Crystal	Space group	Case	Method	Remark	Result
amorphous In-Zn oxide (In:Zn = 1:1)	-	Zn atom (neighbours O at 1.91, 1.97, 2.07 and 2.08 Å; nearest metal Zn at 2.89 Å; 2.45 Å from the defect) at interstitial H (charge +1; as a hydroxyl; nearest metals Zn at 2.5 Å, Zn at 2.6 Å, Zn at 2.6 Å, Zn at 2.7 Å and Zn at 2.7 Å)	LAK ΔSCF on r2SCAN geometries	not checked against measurements; a learned potential made the glass; the structure isn't a minimum in HSE06; includes a lasting rearrangement of the glass; without the cell's charged background, about 0.2 eV higher per unit of positive charge	EB(Zn 2p) − ⟨EB(Zn 2p, defect-free film)⟩ 0.22 eV
amorphous InZnO_x (In/Zn = 1/2)	-	Zn atom (with a share of the trapped electrons; neighbours O at 1.95, 2.03 and 2.06 Å; nearest metal In at 2.62 Å; 2.6 Å from the defect) at interstitial H (charge -1; as a hydroxyl; nearest metals Zn at 2.5 Å, Zn at 2.5 Å, Zn at 2.6 Å, Zn at 2.6 Å and In at 2.7 Å)	r2SCAN ΔSCF	not checked against measurements; a learned potential made the glass; it may ionize in a larger cell; metals trap two of the electrons, and in HSE06 such forms are almost never as stable as charge +1; without the cell's charged background, about 0.2 eV higher per unit of positive charge	EB(Zn 2p) − ⟨EB(Zn 2p, defect-free film)⟩ 0.05 eV
monoclinic ZnGaInO4	P2/m, monoclinic	vacancy–vacancy complex (V_O–V_Ga), Ga and Zn ordered in rows, charge -1, on the O site with 2 Ga at 1.88 to 2.15 Å and 2 Zn at 1.97 Å, atom: Zn with 5 O at 1.95 to 2.11 Å, 3.0 Å from the defect	r2SCAN ΔSCF	such values missed their lab check, which had only other elements	change in zinc 2p binding energy from its perfect-crystal value -0.91 eV; Zn 2p BE shift due to initial-state effects, relative to the perfect lattice -0.92 eV; final-state term of the Zn 2p CLS (referenced to the defect-free bulk) 0.01 eV
a-SiO2/a-InGaZnO4 stack	-	Zn atom (bonded to 4 O at 1.90 to 2.05 Å; 2.4 Å from the defect's centre; 3.8 Å into the amorphous InGaZnO4 from the interface) at interstitial H (charge +1; 6.0 Å into the amorphous InGaZnO4 from the interface) in a stack	PBEsol ΔSCF on HSE06 geometries	atoms' shifts narrowly missed their lab check; one small model of the interface	Zn 2p core-electron binding energy shift (ΔCEBE), zeroed at the interior average of the amorphous InGaZnO4 film without the defect 0.36 eV; Zn 2p initial-state shift with respect to the average binding energy in the interior of the amorphous InGaZnO4 without the defect 0.39 eV; Zn 2p CLS, screening part (ref. mean line inside defect-free a-InGaZnO4) -0.03 eV